At the DFT-HSE06 level, CuGeAsSe (space group No. 31) shows an atomic volume of 22 Å³ per atom.
According to DFT-r2SCAN, V2Cr2C3(101) surface (space group No. 12) has a surface formation energy of 1.9 J/m².
According to DD-r²SCANH with spin-orbit coupling, wurtzite MgTe (space group P63mc) has a difference between the lowest direct and fundamental band gaps (E_dir − Eg) in DD-r2SCANH of 0.00 eV.
At the r²SCAN+rVV10 level, Ba3B2N4 (space group No. 19) shows a net magnetic moment μ of 0.0 μB/atom.